Calculated properties

## Ca$_{5}$MgCu (space group P4/mmm)
DFT (r2SCAN) results
worst-axis ρ$_{0λ}$: 24.8 ×10⁻¹⁶ Ω m²

## Bi$_{2}$FeTiO$_{6}$ (space group P1)
r2SCAN+U results
average Bader volume of Bi: 18.0 Å³
average Bader volume of Fe: 9.7 Å³
average Bader volume of Ti: 7.0 Å³
average Bader volume of O: 12.8 Å³

## Zr$_{3}$Rh$_{4}$Ge$_{2}$Si$_{2}$ (space group Immm)
DFT (r2SCAN) results
lightness (L*): 78
CIE 1976 a* coordinate: -2
CIE b*: 3
chroma in the CIE L*a*b* colour space: 3

## Ti$_{6}$CoNi (space group I4/mmm)
DFT (r2SCAN) results
worst-axis ρ$_{0λ}$: 25.0 ×10⁻¹⁶ Ω m²

## ZnIn4Ga5 (space group C2)
DFT (r2SCAN) results
V/N: 21.2 Å^3/atom

## Pt$_{6}$InGa (space group P4/mmm)
DFT (r2SCAN) results
V/N: 15.6 Å^3/atom

## Ca$_{2}$CuIn$_{3}$ (space group Pmm2)
DFT (r2SCAN) results
nearest-neighbour Cu–In distance: 2.66 Å
smallest indium–indium separation d$_{min}$: 2.88 Å
nearest-neighbour Ca–In distance: 3.16 Å
nearest-neighbour Ca–Cu distance: 3.18 Å

## Ca$_{4}$Ag$_{3}$Ga (space group P4/mmm)
DFT (r2SCAN) results
Im ε$_{inter}$ at ħω = 3 eV: 6.1
Im ε$_{inter}$ at ħω = 5 eV: 3.5